With HISS, we obtain for substitutional Ni (Ni_C) in cubic carbon (Fd3̄m, no. 227) (net spin moment: 2 μB for charge 0, 3 μB for charge -1) (remark: the spin is unsure; such values missed their lab check) a free-to-bound emission linewidth at 0 K (electron capture in charge state 0) of 0.25 eV and a luminescence band width at 0 K for capture of a hole by the defect with charge -1 of 0.23 eV.
Calculations on O-segregated Mo(110)/Ru(0001) coincidence interface (1 solute per 1.05 nm², 15:16 surface unit cell match, twist angle 24.7°, Ru strain 3% and 0.9%) with r2SCAN meta-GGA (remark: not checked against measurements; an idealized interface, with no sites tried inside the Ru) yield a segregation energy from interstitial solution in bulk molybdenum to the energetically most favourable site (negative if bound) of -1.08 eV.
Calculations on the reaction CoCp(CO)* → Co(CO)* + (Cp)* on Al/Co-terminated CoAl(110) with RPBE//rev-vdW-DF2 (remark: this method puts whole depositions too far uphill) yield a reaction energy at infinite separation of the adsorbed species of 0.96 eV.
With scalar-relativistic r2SCAN, we obtain for an isolated neutral Ne–Cu atom pair (lowest-energy state found, separate α and β spatial orbitals) an expectation value of the total spin-squared operator S² at r = 0.15 Å of 0.75, an expectation value of the total spin-squared operator S² at r = 0.2 Å of 0.76, an expectation value of the total spin-squared operator S² at r = 0.25 Å of 0.76, an expectation value of the total spin-squared operator S² at r = 0.3 Å of 0.76, an expectation value of the total spin-squared operator S² at r = 0.35 Å of 0.76 and an expectation value of the total spin-squared operator S² at r = 0.4 Å of 0.76.
Calculations on interstitial O near the interface of HfO2/SiO2 on Si(001) (1.1 Å into the amorphous SiO2 from interface 1, the upper (001) face of Si against SiO2, bonded to 2 Si at charge 0, bonded to 2 Si at charge -2) with r2SCAN meta-GGA (remark: one site in one model; shallow levels aren't counted; the defect moves or rebonds away from this site; its depth differs with its charge) yield a charge state of lowest formation energy with EF at the silicon valence band edge of 0.00 e and a stable defect charge at the n-type limit of the Si gap (EF = E_CBM) of -2 e.
With rev-vdW-DF2//r2SCAN+rVV10, we obtain for the etch step (*Si)2Si(OH)2 + HF(g) → (*Si)SiF(OH)2 + *SiH (HF breaking the Si-Si back bond; once the site has reacted with 1 H2O) on Si(111):H with one H per top Si (1.15 nm² surface cell) (remark: r2SCAN+rVV10 missed its lab check on barriers) an energy barrier from the adsorbed state of 1.54 eV, a transition-state energy vs. reactants at infinite separation of 1.03 eV and an activation energy of the reverse reaction of 2.07 eV.
With HSE06 (partly with r2SCAN force constants) + T-matrix and Boltzmann transport, we obtain for Ta on the In site (Ta_In) in rhombohedral indium gallium zinc oxide (R3m, no. 160) (ordered structure, charge state +2, phonon-carrier scattering neglected, directionally averaged) (remark: the same calculation in r2SCAN missed its lab check on dopants that give free carriers; the defect's scattering is probably a little low; the real, disordered material conducts heat much less well) a lattice thermal conductivity (LTC) with 1 × 10^17 defects/cm^3 at room temperature of 25.4 W/(m·K), a κph (T = 300 K, n_def = 1 × 10¹⁸ cm⁻³) of 25.3 W/(m·K), a κph (T = 300 K, n_def = 1 × 10¹⁹ cm⁻³) of 24.4 W/(m·K), a κL at room temperature with 1 × 10²⁰ defects/cm³ of 20.2 W/(m·K) and a lattice thermal conductivity at room temperature for a defect concentration of 1 × 10²¹ cm⁻³ of 12.2 W/(m·K).
Calculations on N_O in amorphous In-Zn oxide (In:Zn = 2:1) (at the oxygen site with four indium nearest neighbours at 2.13, 2.17, 2.18 and 2.24 Å prior to defect formation) with HSE06 hybrid DFT (remark: a learned potential made the glass; not checked against measurements, and a related check on crystals missed; one site in one model) yield a ΔE for filling V_O with ½N₂ (q = +2 → -1, EF = E_CBM, negative if favorable) of 2.78 eV.
Calculations on one H2 molecule in amorphous Al2O3 with r2SCAN on r2SCAN+rVV10 geometries (remark: not checked against measurements; a learned potential made the glass) yield a solution energy at the most stable site (relative to the free gas, negative if bound, median of 5 cells) of 0.20 eV.
With PBE0-D3(BJ) on r2SCAN+rVV10 geometries, we obtain for one He atom in fluorosilicate glass (SiOF) with 7% F (modelled as Si36F8O68) (at one cell's lowest site, centred 3.16 Å from the nearest atom of the undisturbed glass, closest contact He to O 3.16 Å) (remark: not checked against measurements; the glass is a bond-switching model) an incorporation energy relative to the isolated gas species (negative if bound) of -0.05 eV.
With HSE06 on r2SCAN geometries, we obtain for O on As's site at the Ga core of the 30° Shockley partial in cubic gallium arsenide (F4̄3m, no. 216) (Burgers vector 1/6⟨112⟩, line along ⟨110⟩, glide plane (111), core structure: glide set, with its core atoms paired along the line, one defect per 16.0 Å of line) (remark: not checked against measurements; includes the potential of a charged line, which depends on the cell) a charge transition level ε(+1/-1) at the dislocation core, relative to the bulk VBM of 1.05 eV.
Calculations on 3C-SiC:Ge (F-43m, 1.56% of Si sites, [Ge] = 7.6×10²⁰ cm⁻³) (neutral dopants arranged periodically, fixed undoped r2SCAN cell, without spin-orbit interaction) with TASK on r2SCAN geometries (remark: the same calculation in HSE06 missed its lab check) yield a calculated ΔEg on doping (host-like band edges) of 0.005 eV.
With LAK on r2SCAN geometries, we obtain for an O atom (bonded to 1 In and 3 Zn at 1.96 to 2.17 Å) in amorphous In-Ga-Zn-O (In:Ga:Zn = 2:1:3) (quenched, defect-free, sample ID 2) (remark: such values missed their lab check; a learned potential made the glass) a C_Q (e²qQ/h) of ¹⁷O of -1.46 MHz.
Calculations on the gas-phase dissociative electron attachment e⁻ + CHF2Br → CHF2⁻ + Br with ωB97M-V//ωB97X-D3(BJ) (remark: not checked against measurements) yield a 0 K thermochemical limit for the reaction of 2.17 eV.
Calculations on N_O in amorphous In-Ga oxide (In:Ga = 1:1) (at an O site with original bond lengths of 1.84 and 1.86 Å (Ga–O) and 2.08 Å (In–O)) with HSE06 (relaxed in HSE06) (remark: a learned potential made the glass; not checked against measurements, and a related check on crystals missed; one site in one model) yield a ΔE for filling V_O with ½N₂ (q = 0 → -1, EF = E_CBM, negative if favorable) of 0.52 eV and a ΔE for filling V_O with ½N₂ (q = +2 → -1, EF = E_CBM, negative if favorable) of 1.23 eV.
Calculations on an In atom (bonded to 5 O; 2.72 Å from the defect) at interstitial H (charge -1; as a hydroxyl; nearest metals In at 2.5 Å, In at 2.7 Å, In at 2.7 Å, In at 2.7 Å and In at 2.8 Å) in a-InGaO (In:Ga = 3:1) with HSE06 on r2SCAN geometries (remark: such values missed their lab check, which had only other elements; a learned potential made the glass; it may ionize in a larger cell; metals trap two of the electrons, and in HSE06 such forms are almost never as stable as charge +1) yield an indium-115 quadrupolar coupling C_Q of 290 MHz.
With ωB97M-V//ωB97X-D3(BJ), we obtain for the prereaction complex in the gas-phase formation of Mo(OSiCl(OSiH₃)₂)Cl₄ from MoCl₅ and Si(O)(OSiH₃)₂ (doublet; second reactant: a molecular model of a silanone, which is an Si=O; surface modeled: silica) (remark: not checked against measurements) an enthalpy at 298 K with respect to the infinitely separated reactants of -50.6 kJ/mol.
Calculations on CO* → C* + O* on Ir(211) with RPBE//rev-vdW-DF2 (remark: not checked against measurements) yield a reaction energy at infinite separation of the adsorbed species of 1.08 eV.
Calculations on an isolated neutral Ne–Br atom pair (pair energy minus the sum of the isolated-atom energies, lowest state found) with scalar-relativistic Hartree-Fock (remark: not checked against measurements) yield an E_int at R = 0.15 Å of 11567.6 eV, an E_int at R = 0.2 Å of 6737.9 eV, an E_int at R = 0.25 Å of 4291.7 eV, an E_int at R = 0.3 Å of 2821.0 eV, an E_int at R = 0.35 Å of 1918.5 eV and an E_int at R = 0.4 Å of 1346.7 eV.
Calculations on a Si atom (in C3H9Si; bonded to 3 C, and to O of the surface) of the adsorbed product of the step O-H* + SiMe3(NMe2) → O-SiMe3* + HNMe2 on (2×1)-reconstructed Ge(100) surface with one Ge–OH and one Ge–H per dimer, all Ge–OH on the same side of the row (adsorbed at an areal density of 0.78/nm²) with PBEsol ΔSCF on r2SCAN+rVV10 geometries (remark: not checked against measurements; the product may have lower forms) yield a ΔBE(Si 2p3/2) vs. Si bonded to N and 3 C in Me3SiNMe2(g) of -0.77 eV.
With RPBE//rev-vdW-DF2, we obtain for the reaction SiH* → H* + Si* on Mo(110) precovered with 10.7 O per nm² (1.12 nm² cell) (remark: the layer rearranges into a lower form than its reference; the layer has a lower arrangement that the search missed; the barrier may be far too high, as the path may not begin at the reactant's lowest pose; the layer rearranges into a higher form than its reference, and a lower one may exist; the saddle is mainly another motion than the bond's breaking) a reverse Ea relative to isolated adsorbed products of 0.40 eV.
Calculations on N,N-dimethylaniline adsorbed on clean TiN(100) (1.16 nm² supercell) with r2SCAN+rVV10 yield a change in the cell's dipole moment on adsorption (positive if its positive end points outward) of 0.33 e Å, a Δφ on adsorption of -0.53 eV, a zero-point energy (ZPE) contribution to the adsorption energy of 0.03 eV and a harmonic ΔS of adsorption at 250 °C and 1 bar of -200 J/(mol K).
Calculations on a 5-layer stack of WS2 in AbA BaB CbC BaB AbA stacking (registry given bottom first, anions in caps) with rev-vdW-DF2 with spin-orbit coupling (remark: not checked against measurements) yield a vacuum-aligned CBM at fractional position 0.53 along Γ→K (top-side vacuum reference) of -4.413 eV, a layer 1 character of the conduction-band minimum (bottom layer = 1) of 4 %, a layer 2 character of the conduction-band minimum (bottom layer = 1) of 23 %, a layer 3 character of the conduction-band minimum (bottom layer = 1) of 45 %, a layer 4 character of the conduction-band minimum (bottom layer = 1) of 23 % and a layer 5 character of the conduction-band minimum (bottom layer = 1) of 4 %.
Calculations on the recoil ejection of O from the surface of initially clean W(110) with 3.5 O atoms added per nm² (topmost O, bonded to 3 W atoms of the slab, initial velocity along the outward normal, 0.85 nm² supercell, T = 0 K) with PBEsol on r2SCAN geometries (remark: the same calculation in r2SCAN missed its lab check on differences between elements' cohesive energies) yield an energy cost of removing a neutral oxygen atom with all atomic positions fixed of 8.07 eV.
With HSE06 ΔSCF, we obtain for a C atom (bonded to 4 C at 1.54 to 1.55 Å; 1.2 Å into the diamond from the interface) in a stack of SiO2 on diamond(111) (remark: atoms' shifts narrowly missed their lab check; one small model of the interface) a core-level C 1s binding-energy shift (relative to the mean line inside the diamond) of -0.20 eV.
With r2SCAN meta-GGA, we obtain for H_i defect in amorphous In-Ga-Zn oxide, cation ratio In:Ga:Zn = 3:1:2 (remark: a learned potential made the glass; probably too shallow; leaves out levels buried in the valence band) a standard deviation across sites of the occupied Kohn–Sham hydrogen level, in the -1 charge state of 0.20 eV.
With rev-vdW-DF2, we obtain for a single C-for-Sc substitution 4.9 Å under the mixed Al–Sc termination of Al₃Sc(111) (off-site relaxation of C) (remark: this method missed its lab check on pure metals) a C-on-Sc formation energy E_form (chemical potentials: gas-phase CH₄ − 2 H₂ for C, elemental solid for Sc) of 4.51 eV.
Calculations on interstitial Mo in amorphous Mo₂C (starting positions at the largest voids, after relaxation, mean over sites) with r2SCAN meta-GGA (remark: a learned potential made the glass) yield a QTAIM charge of Mo at the equilibrium position of 0.61 e, a VB(Mo), relaxed site of 13.7 Å³, a local moment on the Mo atom at its resting site of 0.0 μB and an equilibrium distance between Mo and the closest atom of 2.08 angstrom.
Calculations on a C atom (in a molecule with no bond to the surface; bonded to H, N and 2 C; one of 2 alike) of intact adsorbed SiH3(NiPr2) on (101)-oriented α-cristobalite SiO₂ with a single-silanol surface concentration of 4.9 × 10¹⁴ cm⁻² (adsorbed at an areal density of 0.61/nm²) with HSE06 ΔSCF on r2SCAN+rVV10 geometries (remark: not checked against measurements) yield a core-level C 1s binding-energy shift (relative to C bonded to H, N and 2 C in gaseous SiH3(NiPr2)) of 0.05 eV.
With PBEsol ΔSCF on r2SCAN+rVV10 geometries, we obtain for a Zn atom (bonded to 2 Cl) of gaseous zinc dichloride (ZnCl2) (in the isolated-molecule limit) (remark: its lab check passed, but lacked some of these elements) a core-level Zn 2p3/2 binding-energy shift (relative to Zn bonded to 2 C in gaseous ZnMe2) of 1.99 eV.
With transition-state theory on rev-vdW-DF2//r2SCAN+rVV10, we obtain for the reaction C6H11O* + H2 → C6H12O + H* at a full inhibitor layer of 3-hexyne (bound by hexyne + H* → C6H11*; 3.0 per nm²) on hydroxylated m-ZrO₂(1̄11) with 4.5 bridging OH/nm² (10 Pa gas pressure, 1.33 nm² cell) (remark: r2SCAN+rVV10 missed its lab check on layers' densities and losses; a higher saddle may lie on the way) an activation energy for reaction out of the adsorbed state from the Arrhenius equation at 250 °C of 1.21 eV, a lg(k/s⁻¹) for the reaction starting from the adsorbed state, 250 °C of -0.2, a log10 of the backward rate constant (s⁻¹) at 250 °C of 12.5 and a decadic logarithm of the reaction probability per incident molecule at 250 °C of -15.8.
Calculations on the reaction O-H* + MoF6 → O-MoF5* + HF on a-Ta₂O₅ slab with 4.7 surface OH per nm² (10 Pa gas pressure, 1.27 nm² cell) with transition-state theory on rev-vdW-DF2//r2SCAN+rVV10 (remark: this method missed its lab check on sticking probabilities; a lower path may exist; a proton moves first, over the path's highest saddle; one patch of a glass that a learned potential made; other bonds change too; the slab has a lower form) yield a log10 of the backward rate constant (s⁻¹) at 250 °C of 6.9 and a decadic logarithm of the reaction probability per incident molecule at 250 °C of -0.1.